- R-3m RbLuO2(10-14) with a Fm-3m aluminum(111) overlayer: r²SCAN+rVV10 shortest distance across the interface 1.81 angstrom, interface dipole (ID) 2.91 eV
- 1L indium monoselenide on a titanium(11-20) electrode: r²SCAN+rVV10 (remark: the sheet didn't stay whole) unrelaxed interfacial cleavage energy 5.90 J/m², interlayer distance 1.01 angstrom, contact work function 3.31 eV, vacuum level with the sheet relative to that without it 1.94 eV